Computed values

monoclinic GeSi4C2 [#8], neutral Si vacancy (site 6 of 8), 42-atom cell / HSE / N(E) within ~0.4 eV of E_F: 0.133 states/eV per atom
hexagonal TiFeP [#189], Se-for-P substitution (next to 3 Fe and 6 Ti), 1 in 9 / GGA-PBEsol / N(E) within ~0.4 eV of E_F: 0.758 states/eV per atom
trigonal ScCuGe [#157], Si-for-Ge substitution (next to 3 Cu and 6 Sc), 1 in 9 / GGA-PBEsol / N(E) within ~0.4 eV of E_F: 0.230 states/eV per atom
L12 NbRh3, Si-for-Rh substitution, 8.33% Si / vdW-DF-cx / N(E) within ~0.4 eV of E_F: 0.473 states/eV per atom